Relaxed structures from a DFT study of Au on Ga's site at the Ga core of the perfect 60° dislocation in GaAs (F-43m)

They can include metastable forms and reference structures, such as a clean host or a free molecule. Learned potentials proposed many of the starting structures, and made any amorphous part.

The defect in the dipole's cell (As288AuGa287, charge -2), relaxed in r2SCAN:
576
Lattice="18.9511 -19.7375 -0.8986 22.6495 19.7375 0.508 0 0 16.0337" pbc="T T T"
As 24.82 -0.417 -0.221
Ga 27.054 0.508 -0.23
As 23.015 -3.702 0.013
Ga 18.332 -2.88 -0.002
Ga 25.324 -2.852 0.027
Ga 23.178 -6.165 0.143
As 16.096 -3.756 0.086
As 20.651 -16.858 0.207
Ga 23.028 -16.023 0.205
As 23.191 -13.556 0.235
As 25.607 -10.27 0.231
Ga 20.924 -9.451 0.222
As 20.871 -6.99 0.163
As 27.955 -6.912 0.212
Ga 16.261 -6.198 0.224
As 30.33 -3.418 0.199
Ga 16.115 -16.042 0.271
As 16.273 -13.584 0.327
Ga 25.555 -12.759 0.251
Ga 18.575 -12.743 0.266
As 18.621 -10.286 0.267
Ga 27.954 -9.425 0.27
Ga 30.297 -5.964 0.275
Ga 14.057 -9.491 0.387
As 14.006 -7.065 0.39
Ga 11.644 -3.019 0.416
As 11.139 -0.644 0.386
As 11.776 -10.308 0.511
Ga 32.87 -2.695 0.505
Ga 9.472 -6.372 0.621
As 40.457 -0.44 0.645
As 7.16 -7.052 0.725
As 9.471 -3.988 0.744
Ga 35.874 0.443 0.71
As 33.45 -0.275 0.794
As 36.456 2.868 0.845
Ga 5.171 -2.857 0.875
Ga 1.216 0.442 1.038
Ga 32.057 3.898 0.997
Ga 34.419 7.016 0.963
As 5.712 -0.439 1.072
Ga 8.136 0.332 1.067
As 8.824 2.746 1.138
As 29.947 2.796 1.104
As 32.114 6.306 1.062
Ga 27.565 7.076 1.243
Ga 29.812 10.275 1.163
Ga 11.359 3.457 1.266
As 11.316 6.009 1.251
Ga 13.653 6.933 1.328
As 13.657 9.454 1.277
As 27.518 9.498 1.259
Ga 16.004 10.276 1.347
Ga 25.332 13.586 1.34
Ga 25.467 3.721 1.43
As 18.406 6.153 1.409
As 25.316 6.177 1.354
Ga 20.717 6.979 1.406
As 20.671 9.443 1.377
Ga 22.977 10.278 1.351
As 23.028 12.737 1.379
As 16.067 12.762 1.351
Ga 18.428 13.558 1.393
As 18.631 16.02 1.449
As 25.504 16.04 1.419
As 14.443 -0.543 1.547
As 16.252 2.837 1.465
As 23.215 2.861 1.51
Ga 18.558 3.686 1.495
Ga 21.004 16.862 1.46
As 21.348 -0.439 1.75
Ga 16.672 0.387 1.67
Ga 23.607 0.417 1.739
As 28.189 -0.373 1.795
As 19.515 -3.716 2.025
Ga 21.791 -2.88 1.987
As 26.587 -3.678 2.068
Ga 14.93 -2.93 2.072
Ga 28.91 -2.715 2.105
Ga 19.539 -16.024 2.221
Ga 22.036 -12.736 2.241
As 22.086 -10.273 2.229
Ga 24.415 -9.457 2.225
As 17.418 -7.012 2.228
As 24.374 -6.989 2.163
Ga 19.695 -6.169 2.159
Ga 26.696 -6.139 2.192
As 17.21 -16.881 2.257
As 19.709 -13.566 2.262
Ga 15.181 -12.724 2.346
As 29.119 -10.308 2.294
Ga 17.481 -9.458 2.276
As 31.474 -6.871 2.311
As 15.199 -10.291 2.376
Ga 12.864 -6.271 2.412
Ga 33.856 -6.114 2.448
As 12.748 -3.856 2.399
Ga 10.629 -9.535 2.536
As 34.034 -3.637 2.487
As 10.609 -7.132 2.596
Ga 36.469 -2.859 2.561
As 37.038 -0.436 2.65
Ga 39.392 0.419 2.654
Ga 6.073 -6.21 2.753
Ga 8.46 -3.095 2.791
Au 30.292 0.546 2.752
As 6.158 -3.777 2.854
Ga 35.46 3.802 2.869
As 35.546 6.223 2.947
As 2.278 -0.413 3.044
Ga 32.685 0.765 2.958
As 33.176 3.137 2.989
As 9.049 -0.727 3.094
Ga 4.653 0.438 3.075
As 5.208 2.866 3.106
Ga 7.655 3.625 3.137
Ga 28.844 3.791 3.066
Ga 30.971 7.087 3.077
As 30.957 9.497 3.141
As 7.761 6.117 3.162
As 28.714 6.231 3.189
Ga 10.14 6.901 3.234
As 12.668 2.709 3.31
As 24.114 9.452 3.348
Ga 12.488 10.339 3.259
Ga 26.397 10.302 3.28
As 26.425 12.74 3.329
Ga 13.145 0.236 3.429
As 26.629 2.876 3.416
Ga 14.989 3.64 3.426
As 14.879 6.128 3.356
As 21.886 6.157 3.414
Ga 17.21 6.969 3.4
Ga 24.17 6.998 3.359
As 17.18 9.447 3.362
Ga 19.512 10.265 3.381
As 19.573 12.731 3.398
Ga 21.902 13.565 3.394
Ga 24.434 16.891 3.439
As 19.767 2.859 3.526
Ga 22.048 3.697 3.499
As 22.1 16.024 3.459
As 17.894 -0.443 3.724
Ga 20.156 0.411 3.719
Ga 26.988 0.422 3.724
As 24.752 -0.443 3.8
As 23.002 -3.716 4.022
Ga 18.334 -2.879 4.008
Ga 25.306 -2.867 4.02
As 16.098 -3.753 4.095
As 20.65 -16.858 4.218
Ga 23.027 -16.023 4.215
As 23.191 -13.556 4.245
As 25.608 -10.269 4.239
Ga 20.922 -9.454 4.232
As 20.865 -6.996 4.173
As 27.961 -6.909 4.215
Ga 16.264 -6.194 4.233
Ga 23.171 -6.175 4.15
As 30.346 -3.396 4.177
Ga 16.127 -16.035 4.278
As 16.279 -13.581 4.334
Ga 25.555 -12.759 4.261
Ga 18.578 -12.742 4.275
As 18.62 -10.287 4.276
Ga 27.955 -9.423 4.28
Ga 30.301 -5.941 4.279
Ga 14.063 -9.482 4.395
As 14.009 -7.059 4.399
Ga 11.643 -3.021 4.424
As 11.138 -0.646 4.394
As 11.782 -10.288 4.52
Ga 32.928 -2.714 4.484
Ga 9.47 -6.376 4.628
As 7.159 -7.059 4.731
As 40.44 -0.432 4.671
Ga 36.073 0.427 4.701
As 9.469 -3.991 4.752
As 33.761 -0.364 4.773
As 36.48 2.872 4.844
Ga 5.171 -2.856 4.884
Ga 32.106 3.982 5.023
Ga 34.433 7.042 4.969
As 5.713 -0.439 5.082
Ga 8.137 0.333 5.076
Ga 1.205 0.442 5.056
As 8.824 2.747 5.147
As 32.121 6.371 5.068
As 29.873 3.132 5.152
Ga 27.583 7.029 5.216
Ga 29.811 10.267 5.167
Ga 30.433 0.753 5.284
Ga 11.359 3.458 5.275
As 11.316 6.009 5.259
Ga 13.653 6.933 5.336
As 13.657 9.454 5.284
As 27.527 9.464 5.255
Ga 25.332 13.588 5.348
Ga 25.475 3.721 5.395
As 18.407 6.153 5.418
As 25.32 6.172 5.355
Ga 20.717 6.98 5.412
As 20.671 9.443 5.385
Ga 16.004 10.28 5.357
Ga 22.978 10.277 5.359
As 23.029 12.736 5.388
As 16.063 12.766 5.362
Ga 18.424 13.561 5.405
As 25.504 16.042 5.428
As 16.252 2.838 5.474
As 23.222 2.859 5.516
Ga 18.559 3.686 5.505
As 18.627 16.025 5.466
Ga 21 16.869 5.474
As 14.443 -0.541 5.556
Ga 16.673 0.388 5.68
As 21.342 -0.441 5.774
As 28.296 -0.317 5.761
Ga 23.599 0.415 5.763
As 19.514 -3.718 6.036
Ga 21.79 -2.881 5.996
As 26.602 -3.648 6.065
Ga 14.93 -2.928 6.082
Ga 28.936 -2.706 6.091
Ga 19.541 -16.022 6.233
As 22.092 -10.267 6.238
Ga 24.422 -9.447 6.233
As 17.415 -7.017 6.237
As 24.387 -6.974 6.169
Ga 19.692 -6.172 6.169
Ga 26.714 -6.12 6.191
As 17.211 -16.879 6.27
As 19.712 -13.563 6.272
Ga 22.039 -12.732 6.25
As 29.119 -10.309 6.303
Ga 17.476 -9.464 6.285
As 31.474 -6.872 6.312
Ga 15.168 -12.74 6.352
As 15.193 -10.302 6.383
Ga 12.867 -6.267 6.421
As 12.748 -3.853 6.408
Ga 10.633 -9.525 6.547
Ga 33.854 -6.111 6.465
As 34.021 -3.634 6.517
As 10.611 -7.125 6.606
Ga 36.458 -2.858 6.58
Ga 32.49 0.666 6.622
As 37.042 -0.438 6.728
Ga 39.395 0.42 6.708
Ga 6.074 -6.213 6.76
Ga 8.46 -3.096 6.799
As 6.158 -3.779 6.862
Ga 35.426 3.765 6.861
As 35.53 6.195 6.946
As 33.146 3.032 6.965
As 9.048 -0.728 7.102
As 2.279 -0.413 7.056
Ga 4.654 0.438 7.085
As 5.209 2.866 7.116
Ga 7.655 3.625 7.146
Ga 30.986 7.111 7.097
Ga 28.771 3.882 7.169
As 7.762 6.117 7.171
As 28.712 6.298 7.233
Ga 10.141 6.901 7.243
As 30.96 9.515 7.156
As 12.668 2.71 7.318
Ga 12.488 10.338 7.266
Ga 26.402 10.289 7.275
As 26.427 12.731 7.331
Ga 13.144 0.238 7.437
As 26.597 2.915 7.433
Ga 14.989 3.641 7.435
As 14.879 6.128 7.365
As 21.887 6.158 7.422
Ga 17.209 6.97 7.408
Ga 24.173 6.994 7.363
As 17.18 9.447 7.371
As 24.116 9.448 7.353
Ga 19.512 10.264 7.389
As 19.572 12.73 7.406
Ga 21.902 13.564 7.402
Ga 24.435 16.891 7.448
As 19.77 2.86 7.534
Ga 22.052 3.7 7.502
As 22.101 16.023 7.468
As 17.89 -0.444 7.736
Ga 20.15 0.411 7.734
Ga 27.091 0.504 7.705
As 24.849 -0.417 7.792
As 23.018 -3.701 8.029
Ga 18.333 -2.879 8.018
Ga 25.327 -2.855 8.025
As 16.097 -3.754 8.104
As 20.654 -16.857 8.229
Ga 23.029 -16.022 8.225
As 25.608 -10.268 8.248
Ga 20.925 -9.45 8.239
As 20.873 -6.989 8.181
As 27.959 -6.908 8.221
Ga 16.263 -6.196 8.241
Ga 23.181 -6.163 8.156
As 30.331 -3.416 8.184
Ga 16.112 -16.041 8.281
As 16.271 -13.584 8.342
As 23.192 -13.555 8.254
Ga 25.555 -12.758 8.269
Ga 18.573 -12.743 8.282
As 18.621 -10.286 8.284
Ga 27.955 -9.423 8.287
Ga 30.301 -5.962 8.283
Ga 14.063 -9.486 8.402
As 14.008 -7.062 8.407
Ga 11.644 -3.019 8.433
As 11.137 -0.643 8.402
As 11.781 -10.296 8.527
Ga 32.868 -2.709 8.502
Ga 9.472 -6.372 8.638
As 7.16 -7.051 8.742
As 40.46 -0.441 8.697
As 33.437 -0.278 8.682
Ga 35.871 0.444 8.685
As 9.47 -3.988 8.761
As 36.45 2.865 8.845
Ga 5.171 -2.858 8.892
Ga 32.142 3.944 9.001
Ga 34.437 7.031 8.972
As 5.712 -0.44 9.091
Ga 8.136 0.332 9.085
Ga 1.218 0.442 9.073
As 32.128 6.341 9.071
As 8.824 2.746 9.156
As 29.896 3.121 9.173
Ga 29.813 10.277 9.182
Ga 11.358 3.457 9.284
As 11.316 6.009 9.268
Ga 13.653 6.934 9.345
Ga 27.567 7.071 9.25
As 13.657 9.455 9.292
As 27.521 9.493 9.273
Ga 25.457 3.733 9.433
As 18.407 6.155 9.426
As 25.316 6.183 9.371
Ga 20.718 6.98 9.421
As 20.672 9.443 9.393
Ga 16.004 10.277 9.367
Ga 22.979 10.276 9.365
As 23.029 12.735 9.395
As 16.065 12.763 9.372
Ga 18.426 13.558 9.415
Ga 25.334 13.583 9.352
As 25.505 16.038 9.435
As 16.254 2.839 9.482
As 23.215 2.86 9.528
Ga 18.561 3.688 9.512
As 18.627 16.02 9.478
Ga 21.001 16.862 9.484
As 14.441 -0.542 9.564
Ga 16.669 0.389 9.69
As 21.372 -0.435 9.772
As 28.273 -0.349 9.798
Ga 23.638 0.42 9.752
As 19.52 -3.713 10.043
Ga 21.798 -2.876 10.004
As 26.609 -3.644 10.078
Ga 14.93 -2.929 10.09
Ga 28.96 -2.752 10.13
Ga 30.264 0.918 10.088
Ga 19.533 -16.023 10.237
As 22.092 -10.265 10.246
Ga 24.423 -9.444 10.241
As 17.419 -7.013 10.245
As 24.39 -6.969 10.178
Ga 19.697 -6.168 10.177
Ga 26.718 -6.121 10.202
As 17.198 -16.884 10.271
As 19.708 -13.564 10.279
Ga 22.037 -12.731 10.257
As 29.119 -10.307 10.311
Ga 17.479 -9.461 10.293
As 31.474 -6.872 10.322
Ga 15.174 -12.735 10.362
As 15.196 -10.298 10.392
Ga 12.867 -6.268 10.429
As 12.748 -3.854 10.416
Ga 33.854 -6.106 10.468
As 34.013 -3.624 10.511
Ga 10.635 -9.528 10.555
As 10.611 -7.127 10.614
Ga 36.447 -2.855 10.582
As 36.951 -0.423 10.685
Ga 39.34 0.419 10.686
Ga 6.074 -6.21 10.771
Ga 8.461 -3.095 10.808
Ga 32.565 0.724 10.788
As 6.16 -3.777 10.871
Ga 35.455 3.78 10.875
As 33.167 3.082 10.991
As 35.535 6.206 10.959
As 9.05 -0.727 11.111
As 2.283 -0.417 11.07
Ga 4.657 0.437 11.097
As 5.209 2.866 11.125
Ga 30.998 7.099 11.104
Ga 7.656 3.625 11.155
Ga 28.774 3.902 11.203
As 7.762 6.118 11.179
As 28.714 6.313 11.243
As 30.964 9.507 11.161
As 12.668 2.71 11.326
Ga 10.141 6.902 11.251
Ga 12.489 10.337 11.275
Ga 26.396 10.304 11.294
As 26.425 12.741 11.343
Ga 13.144 0.237 11.446
Ga 14.99 3.642 11.442
As 14.879 6.129 11.373
As 21.885 6.157 11.431
Ga 17.21 6.97 11.417
Ga 24.168 7 11.379
As 17.181 9.447 11.381
As 24.114 9.453 11.364
Ga 19.512 10.264 11.398
As 19.574 12.729 11.417
Ga 21.904 13.562 11.411
As 19.77 2.86 11.543
As 26.604 2.917 11.452
Ga 22.05 3.699 11.519
As 22.101 16.02 11.479
Ga 24.435 16.887 11.456
As 17.898 -0.442 11.738
Ga 20.161 0.411 11.732
As 24.833 -0.423 11.81
Ga 27.064 0.502 11.766
As 23.02 -3.7 12.039
Ga 18.335 -2.877 12.024
Ga 25.33 -2.858 12.044
As 16.099 -3.753 12.111
As 20.644 -16.859 12.234
Ga 23.024 -16.023 12.231
Ga 20.925 -9.449 12.248
As 20.874 -6.988 12.189
As 27.959 -6.907 12.233
Ga 16.264 -6.195 12.249
Ga 23.182 -6.163 12.167
As 30.339 -3.419 12.215
Ga 16.119 -16.041 12.29
As 23.19 -13.555 12.261
Ga 25.554 -12.758 12.277
Ga 18.574 -12.742 12.291
As 18.622 -10.285 12.292
As 25.608 -10.267 12.256
Ga 27.955 -9.424 12.296
Ga 30.303 -5.97 12.298
As 16.273 -13.584 12.352
Ga 14.064 -9.485 12.411
As 14.009 -7.06 12.415
Ga 11.644 -3.02 12.441
As 11.138 -0.645 12.411
As 11.782 -10.294 12.537
Ga 32.885 -2.726 12.516
Ga 9.472 -6.374 12.646
As 7.161 -7.056 12.75
As 40.416 -0.432 12.686
Ga 35.905 0.438 12.715
As 9.47 -3.989 12.769
As 33.5 -0.31 12.761
Ga 5.173 -2.857 12.901
As 36.462 2.864 12.859
Ga 32.133 3.953 13.035
Ga 34.435 7.034 12.987
As 5.72 -0.441 13.099
Ga 8.141 0.333 13.093
Ga 1.192 0.441 13.071
As 32.126 6.349 13.09
As 8.826 2.747 13.164
As 29.889 3.137 13.207
Ga 29.815 10.27 13.19
Ga 11.36 3.458 13.292
As 11.317 6.01 13.276
Ga 27.565 7.069 13.269
As 13.657 9.455 13.301
As 27.521 9.493 13.282
As 18.407 6.153 13.434
As 25.315 6.184 13.379
Ga 13.654 6.934 13.353
Ga 20.716 6.978 13.431
As 20.671 9.441 13.402
Ga 16.003 10.283 13.375
Ga 22.978 10.276 13.376
As 23.03 12.734 13.405
As 16.061 12.772 13.38
Ga 18.424 13.564 13.422
Ga 25.333 13.587 13.364
As 25.508 16.039 13.443
As 16.252 2.838 13.49
As 23.222 2.863 13.539
Ga 18.558 3.686 13.521
Ga 25.47 3.736 13.467
As 18.618 16.029 13.482
Ga 20.992 16.867 13.49
As 14.443 -0.542 13.57
Ga 16.673 0.388 13.694
As 21.36 -0.436 13.777
As 28.277 -0.332 13.837
Ga 23.621 0.421 13.772
Ga 21.795 -2.877 14.013
As 19.518 -3.714 14.05
As 26.61 -3.639 14.095
Ga 14.93 -2.928 14.097
Ga 19.533 -16.024 14.247
As 24.39 -6.968 14.188
Ga 19.695 -6.168 14.185
Ga 26.719 -6.118 14.216
Ga 28.959 -2.738 14.154
Ga 30.255 0.952 14.192
As 17.198 -16.883 14.285
As 19.709 -13.564 14.287
Ga 22.038 -12.731 14.266
As 22.093 -10.265 14.254
As 29.119 -10.309 14.319
Ga 17.478 -9.46 14.302
Ga 24.423 -9.444 14.251
As 17.418 -7.013 14.253
As 31.473 -6.874 14.336
Ga 15.174 -12.733 14.372
As 15.196 -10.297 14.401
Ga 12.868 -6.267 14.438
As 12.749 -3.853 14.424
Ga 33.852 -6.104 14.482
As 34.008 -3.62 14.539
Ga 10.636 -9.526 14.565
As 10.613 -7.125 14.623
Ga 36.445 -2.853 14.595
As 36.955 -0.422 14.722
Ga 39.341 0.42 14.706
Ga 6.074 -6.212 14.778
Ga 8.461 -3.095 14.816
Ga 32.567 0.735 14.824
As 6.16 -3.778 14.88
Ga 35.464 3.784 14.887
As 33.184 3.086 15.005
As 35.537 6.208 14.97
As 9.051 -0.727 15.12
As 2.282 -0.415 15.062
Ga 4.656 0.438 15.097
As 5.208 2.866 15.13
Ga 30.99 7.106 15.125
Ga 7.655 3.625 15.162
As 7.762 6.117 15.186
As 30.966 9.511 15.172
As 12.668 2.709 15.335
Ga 28.844 3.909 15.309
As 28.71 6.32 15.257
Ga 10.141 6.9 15.259
Ga 12.488 10.335 15.284
Ga 26.395 10.302 15.303
As 14.879 6.128 15.381
As 21.884 6.157 15.439
Ga 17.209 6.969 15.424
Ga 24.169 6.998 15.392
As 17.181 9.446 15.386
As 24.114 9.451 15.373
Ga 19.512 10.263 15.405
As 19.574 12.729 15.42
As 26.425 12.74 15.352
Ga 21.903 13.563 15.417
Ga 13.146 0.237 15.454
As 19.766 2.859 15.549
As 26.637 2.934 15.465
Ga 14.989 3.641 15.451
Ga 22.047 3.698 15.526
As 22.102 16.021 15.479
Ga 24.436 16.889 15.462
As 17.891 -0.445 15.745
Ga 20.153 0.41 15.74
